Simulation summary

We ran PET-OMat-S (machine-learned potential) on the (11-20) surface of Hf2ZrSiC4 (space group P3m1) (3.5 Å film) and found that its γ_surf is 1.4 J/m².